crystal	space group	theory	result	experimental value
Ca4As2S	I-42d	r2SCAN+rVV10	total magnetic moment per atom 0.0 μB/atom	-
calcite-type InBO3	-	HSE	calculated minimum direct band gap 5.28 eV; calculated electronic band gap Eg with SOC included 4.79 eV	band gap = 5.3 eV (calcite type, powder)
BaCu2Ge	R-3m	r²SCAN	formation energy per atom -0.3 eV per atom	-
Mg2SnSe4	Pnma	r²SCAN	G-modulus 23 GPa; E-modulus 60 GPa	-
Sc3Bi2Se	P-3m1	r²SCAN	hyperbolic window width ΔE 0.12 eV; C* 2; CIELAB lightness 71; colour coordinate a* 1; CIE b* 1; smallest principal value of ħω_p 2.07 eV	-
orthorhombic PdS2	-	HSE	calculated minimum direct band gap 1.74 eV	-
Hg(CN)2	I-42d	r2SCAN+rVV10	density 4.28 g/cm³; energy relative to competing phases 585 meV per atom; cohesive energy per atom 4.58 eV per atom	density = 3.996 g/cm³
TiW2Si6	C222	r²SCAN	total magnetic moment per atom 0.0 μB/atom	-